NiCu2In (P4/mmm), on the lattice of NiCu2Al; r²SCAN+rVV10; total magnetic moment per atom 0.00 μB/atom
GeO4V (No. 82), -3% uniaxial strain along [001]; HISS; total magnetic moment per atom 0.17 μB/atom
L12 Pt3Ni (Pm-3m); PBEsol (remark: doubtful); total magnetic moment per atom 0.31 μB/atom
Mg4CoNiO6 (C2/m); r²SCAN+rVV10; total magnetic moment per atom 0.42 μB/atom